Simulation summary

1. AlN(0001) slab with three F adatoms per four first-layer Al atoms, surface Al atom (bonded to 3 N, and to N of the adsorbate; 1.6 Å below the adsorbate-free surface's top heavy atom; one of 2 alike) beside intact adsorbed Hf(NMe2)4, coverage 1.00 per nm²: r²SCAN ΔSCF on r²SCAN+rVV10 geometries (remark: its lab check passed, but had no case like this; the slab has an unscreened polarization field; partly dissociated, with a bond stretched by over 18%; a bond of the surface opens) final-state relaxation term in BE(Al 2p3/2) − BE(substrate Al 2p3/2) 0.00 eV